First-principles data

crystal & symmetry & system & theory & remark & result \\
\hline
iridium dioxide (IrO2) & No. 136 & Pd impurity, rich limits from the elemental reference phases or the onset of spontaneous vacancy formation, neglecting secondary compound phases & optB86b-vdW on r2SCAN geometries & the same calculation in r2SCAN missed its lab check; this route is in doubt & equilibrium activation energy for diffusion by the Ir vacancy mechanism, relative to its most stable site (Ir-rich limit) 7.32 eV; equilibrium activation energy for diffusion by the Ir vacancy mechanism, relative to its most stable site (O-rich limit) 4.48 eV \\
[Zn(C2H8N2)3]²⁺(aq) & - & octahedral, singlet, ligand bound by 6 amine N; ligand, in any protonation state: ethylenediamine & B3LYP-D4/C-PCM with no outer waters & - & Zn–N(amine) bond length 2.212 Å \\
gaseous IrCp(PH3) & - & name: (cyclopentadienyl)(phosphine)iridium & G0W0@ωB97X-D3(BJ)//ωB97X-D3(BJ) & not checked against measurements & binding energy of occupied level 7 counted down from the HOMO, degenerate levels counted once 8.6 eV; binding energy of occupied level 8 counted down from the HOMO, degenerate levels counted once 9.4 eV; binding energy of occupied level 9 counted down from the HOMO, degenerate levels counted once 9.6 eV; binding energy of occupied level 10 counted down from the HOMO, degenerate levels counted once 9.9 eV; binding energy of occupied level 11 counted down from the HOMO, degenerate levels counted once 10.4 eV; binding energy of occupied level 12 counted down from the HOMO, degenerate levels counted once 11.8 eV \\
β-silicon nitride & - & defect pair of silicon on the nitrogen site and oxygen substituting for nitrogen, charge -1, spin 1/2, on the N site with 3 Si at a mean 1.74 Å and the N site with 3 Si at a mean 1.74 Å, about C1 symmetry, nucleus: O with 2 Si at 1.59 to 1.66 Å, part of the defect, 2.54 Å from the atom with the most spin & r2SCAN on HSE06 geometries & - & electric quadrupole interaction constant eQV_zz/h of O-17 -4.43 MHz; N↑ − N↓ in the atom's Voronoi cell 0.072 electrons \\
GaN(10-10), with one NH2 on each top Ga and one H on each top N & - & reaction N-H* + WF6 → N-WF5* + HF (first ligand exchange), 0.99 nm² cell & r2SCAN+rVV10 & this method missed its lab check on barriers; other bonds change too & barrier height ΔE‡ referenced to the adsorbed reactant state 0.97 eV; TS energy relative to isolated reactants -0.64 eV; ΔE‡_rev (adsorbed products → TS) 1.10 eV \\
α-quartz SiO2 & P3221 & C on O's site next to interstitial Li, net spin 2 μB at charge +1 and 1 μB at charge 0, in a metastable form at charge 0 & HISS & the pair isn't bound at some charges; this method missed its lab check & donor level (+/0) above E_v 4.23 eV; donor level (+/0) below E_c 4.74 eV \\
fluorinated (001) surface of monoclinic HfO2 with a bridging F coverage of 7.6 nm⁻² & - & C atom (in C2H5O; bonded to 3 H and C) of reacted Si(OEt)4 (split into C6H15O3Si (on Hf and O) and C2H5O (on Hf)), adsorption density 0.95 nm⁻² & HSE06 ΔSCF on r2SCAN+rVV10 geometries & its lab check passed, but had no case like this; one of several forms of this termination; the surface is metastable, as it has a lower form; other products may be lower & C 1s core-level binding energy (CLBE, from the surface's pre-adsorption vacuum level, aligned to one measured peak) 290.20 eV \\
gaseous Fe(iPr-amd) & - & name: (N,N'-diisopropylacetamidinato)iron & G0W0@ωB97X-D3(BJ)//ωB97X-D3(BJ) & not checked against measurements; a ground state's spin is unsure & binding energy of occupied level 43 counted down from the HOMO, degenerate levels counted once 26.8 eV; binding energy of occupied level 44 counted down from the HOMO, degenerate levels counted once 29.0 eV \\
near-interface O vacancy with 2 N substituting for 2 adjacent O in model 2 of a-SiO2 on a-InGaZnO4 & - & 0.4 Å into the a-SiO2 from interface 1 & TASK & one site in one model; one charge is only metastable; includes a wider rearrangement of the stack; its depth differs with its charge; the same calculation in HSE06 missed its lab check & thermodynamic transition level ε(0/-2) relative to the valence band maximum of amorphous InGaZnO4 2.87 eV \\
bare TiO2 rutile (110) surface & - & surface Ti atom (bonded to 5 O, and to F of the adsorbate; 1.2 Å below the adsorbate-free surface's top heavy atom; one of 2 alike) beside reacted MoF6 (split into F4MoO (with O from the slab, on O and Ti) and 2 × F (on Ti)), adsorption density 0.87 nm⁻² & r2SCAN ΔSCF on r2SCAN+rVV10 geometries & its lab check passed, but had no case like this; its calibration, in a metal, may not carry over; other products may be lower; less sure for a transition metal in a compound & Ti 2p3/2 core-level binding energy (CLBE, from the surface's pre-adsorption vacuum level, aligned to one measured peak) 463.69 eV \\
Ge_2Si≡Ge• near SiO2 on relaxed Si0.25Ge0.75(001) & - & 0.5 Å into the Si0.25Ge0.75 from interface 2, total charge 0, reaction: Ge• + HF → Ge-F + H & HSE06 & one path at one site in one model; a route with other bond changes is lower; not checked against measurements & ΔE_TS vs. DB⁰ + HF(g) 1.87 eV \\
H-decorated N dangling bond with two Si neighbours near the interface of Si3N4 on the polar surfaces of Al0.25Ga0.75N & - & a-Si3N4/Al0.25Ga0.75N(000-1) N-face, interface 2, 3.4 Å into the a-Si3N4 & HSE06 & one site in one model; the defect moves or rebonds away from this site; its rebonding leaves an atom further out short of a bond; a lower structure may be missing; a form with H as a separate proton is probably lower; not checked against measurements & H binding energy (positive if bound) relative to interstitial H 5.7 Å into amorphous Si3N4, Fermi level at the VBM of Al0.25Ga0.75N -1.62 eV \\